Computed values

| crystal | system | functional | remark | result |
|---|---|---|---|---|
| In-Ga-Zn oxide (amorphous, 3:2:1 metal atomic ratio) | In atom (with a share of the trapped electrons; neighbours O at 2.15, 2.21 and 2.22 Å; nearest metal Ga at 2.69 Å; 3.52 Å from the defect) at interstitial H (charge -1; as a hydroxyl; nearest metals Ga at 2.6 Å, Ga at 2.6 Å, In at 2.6 Å, Ga at 2.6 Å and In at 2.7 Å) | LAK on r2SCAN geometries | such values missed their lab check, which had only other elements; a learned potential made the glass; it may ionize in a larger cell; metals trap two of the electrons, and in HSE06 such forms are almost never as stable as charge +1 | QCC C_Q for In-115 -217 MHz; quadrupolar asymmetry 0.58 |
| indium gallium oxide (amorphous, 1 In per 5 Ga) | In atom (bonded to 5 O at 2.13 to 2.20 Å), defect-free quenched configuration #8 | HSE06 on r2SCAN geometries | such values missed their lab check, which had only other elements; a learned potential made the glass | QCC C_Q for In-115 248 MHz |
| indium zinc oxide (amorphous, 5 In per 1 Zn) | In atom (bonded to 5 O at 2.02 to 2.23 Å), defect-free quenched configuration #6 | r²SCAN | such values missed their lab check, which had only other elements; a learned potential made the glass | QCC C_Q for In-115 165 MHz; quadrupolar asymmetry 0.84 |
| amorphous In-Ga oxide (In:Ga = 2:1) | In atom (bonded to 6 O; 2.75 Å from the defect) at interstitial H (charge +1; as a hydroxyl; nearest metals In at 2.3 Å, In at 2.6 Å, In at 2.7 Å, In at 2.7 Å and Ga at 3.0 Å) | LAK on r2SCAN geometries | such values missed their lab check, which had only other elements; a learned potential made the glass | QCC C_Q for In-115 187 MHz |